DFT-HSE06 gives PbCd₃Se₂Te₂ [Pmm2, no. 25] a cell volume per atom of 34.7 Å³/atom.
MS-B86bl gives the HgBiAs (112̄0) surface [P3m1, no. 156] (10.2 Å film) (remark: doubtful: it includes the strain energy of another functional's geometry) a γ_surf of 0.15 J/m2.